Simulation summary

crystal; symmetry; system; method; remark; result
Al(MeCp)Cl adsorbed on Al/Sc-terminated Al3Sc(111); -; -; rev-vdW-DF2; -; "shortest Al-Al bond length at the adsorbate/surface interface 2.57 Å; smallest bond length between Al of the adsorbate and Sc of the surface 2.98 Å; smallest bond length between C of the adsorbate and Sc of the surface 2.79 Å; smallest bond length between Cl of the adsorbate and Sc of the surface 2.68 Å; maximum C-C bond length within the adsorbate 1.49 Å; d(Al–C) in the adsorbate 2.05 Å"
bare Mo(110) slab; -; "H2 adsorbed on a full inhibitor layer of (dimethylamino)trimethylsilane (bound by SiMe3(NMe2) → SiC5H14N* + ½ H2; 2.0 per nm²), A = 1.54 nm² per cell"; optB88-vdW//r2SCAN+rVV10; r2SCAN+rVV10 missed its lab check on layers' densities and losses; molecular adsorption energy (negative if bound) -0.05 eV
first transition state in the aqueous cleavage of the Al-O bond of AlF2(H2O)-OAl(OH)2(H2O) (a cluster model of Al2O3) by H2O2 (keeping its O-O bond); -; "3 further explicit waters, etchant at 1 mol/L, a path on which the metal first binds the new group; at this point: Al-O forms"; B3LYP-D4/C-PCM; -; "Al–O distance to the leaving group 1.853 Å; imaginary frequency magnitude 53 1/cm; aluminum–oxygen separation along the forming bond 2.699 Å; angle between the forming bond and the leaving-group bond 84 degrees"
SiHI3 adsorbed on the Si-terminated NiSi2(111) surface; -; -; optB88-vdW//rev-vdW-DF2; the same calculation in rev-vdW-DF2 missed its lab check; "adsorbate binding energy (negative = attractive) -0.83 eV; reaction energy to form it from the gases HI, SiH4 and H2 -2.89 eV"
the gas-phase dissociative ionization e⁻ + HfCl3 → HfCl2⁺ + Cl + 2 e⁻; -; -; ωB97M-V//ωB97X-D3(BJ); not checked against measurements; minimum energy thermochemically required for the reaction at 0 K 12.71 eV
one Sb atom on free-standing pristine monolayer 1H-WSe2; -; -; rev-vdW-DF2 on r2SCAN+rVV10 geometries; "not checked against measurements; assumes that the spin changes freely"; cross-layer diffusion barrier starting at the landing site 5.13 eV
transfer of the cyclo[CCHCHCHCH] ligand from adsorbed Ti(cyclo[CCHCHCHCH])Cl3 to the N/Ti-terminated TiN(100) surface to leave adsorbed TiCl3; -; -; rev-vdW-DF2; this method puts whole depositions too far uphill; ΔE_rxn (species adsorbed separately) 1.65 eV
gaseous dicarbonyl(cyclopentadienyl)cobalt (CoCp(CO)2); -; "O atom (bonded to C; one of 2 alike), isolated molecule"; r2SCAN+rVV10; -; r(O-C) 1.15 Å
Al in place of one Rh atom 2.2 Å below the stepped Rh(211) surface; -; -; RPBE on rescaled rev-vdW-DF2 geometries; the same calculation in rev-vdW-DF2 missed its lab check on pure metals; "formation energy of substitutional Al on the Rh site (referenced to the elemental solids) -2.13 eV; energy of segregation from the corresponding site 4.5 Å deep to this site (negative if favorable) -0.45 eV"
gas-phase reaction RuH2(CO)4 → RuH2(CO)3 + CO; -; -; a collision-limit estimate on r2SCAN-D4//PBE0-D3(BJ); not checked against measurements; "log10 of an upper bound on the high-pressure rate constant in s⁻¹ at 200 °C -0.2; log10 of an upper bound on the high-pressure rate constant in s⁻¹ at 300 °C 3.1; log10 of an upper bound on the high-pressure rate constant in s⁻¹ at 400 °C 5.3"
pair of neutral Zr and Ba atoms in vacuum; -; most stable electronic state found, E = 0 for the dissociated atoms; scalar-relativistic LDA; not checked against measurements; "V(r = 2.4 Å) -1.517 eV; V(r = 2.6 Å) -1.853 eV"
reaction RuBr3(g) → RuBr2(g) + Br(g); -; -; r2SCAN-D4//ωB97X-D3(BJ); not checked against measurements; bond cleavage energy at 0 K 2.39 eV
monoclinic HfO2(-111) hydroxylated to 2.3 bridged and 2.3 terminal OH groups/nm²; -; "O atom (in C2H6HfO2; bonded to C and Hf) of the adsorbed product of the step O-H* + O-Hf(OMe)3* → (O)2Hf(OMe)2* + MeOH (earlier: Hf(OMe)4 monomer binds at O-H and loses OMe as MeOH), 0.76 nm⁻² coverage"; HSE06 ΔSCF on r2SCAN+rVV10 geometries; "its lab check passed, but had no case like this; the product may have lower forms"; "binding energy Eb of the oxygen 1s level with respect to the vacuum level of the surface without adsorbates (calibrated to one measured line) 536.65 eV; O 1s binding energy shift relative to the substrate peak 1.45 eV"
CH2CHCCH* + O* → CHCHCCH* + OH* step on the (10-15) surface of Ru; -; -; r2SCAN+rVV10//rev-vdW-DF2; not checked against measurements; ΔE_rxn (species adsorbed separately) 0.13 eV
(Y, Nb) co-doped monoclinic HfO2 (P21/c) with 6.25% Y and 6.25% Nb on the cation sites; -; lattice-matched to the polar phase's (001) plane under -2% biaxial strain, own minimum-energy orientation, cation disorder from a single Hf28Y2Nb2O64 SQS; r2SCAN+rVV10; -; "angle between the a and c axes of the monoclinic cell (β) 98.0 degrees; cell volume per cation 33.47 Å³; mean in-plane stress (tensile positive) -9.8 GPa"
HfSiO4; I41/amd; interstitial Na, in the lowest form on its migration path; HSE; not checked against measurements; "lowest principal value of the elastic dipole tensor for q = +1, EF = E_VBM (positive = expansive) 3.5 eV; middle eigenvalue of the elastic dipole tensor, charge state +1, EF at the valence band maximum (positive for lattice expansion) 10.8 eV; maximum principal elastic dipole, charge +1, EF − E_VBM = 0 (positive for expansion) 17.3 eV"